Computed values

At the HSE06@PBE level, an atomically thin sheet of HfSO₄ (remark: doubtful: the step to a band edge, which was taken from another method's bands, may not hold here) shows a calculated smallest direct gap of 0.728 eV.